Task: estimate the r2SCAN result for La₂CoNi in P2₁/m.
Answer: theoretical band gap Eg 0.00 eV

Task: estimate the HSE06 result for NaH₃Se₂O₆ in P2₁/c.
Answer: theoretical min. direct gap 5.96 eV and theoretical electronic band gap Eg with SOC included 5.81 eV
Measurements on it find an optical gap of 4.95 eV (α, single crystal, 293 K, optical absorption edge).

Task: estimate the r²SCAN+rVV10 result for Sr₄SnBiO in Cmcm.
Answer: Sn-projected spin moment magnitude from a calculation with spin-orbit coupling 0.12 Bohr magnetons

Task: estimate the r2SCAN result for Gd₂CuO₄ in Cmce.
Answer: magnetic moment 0.00 Bohr magnetons per atom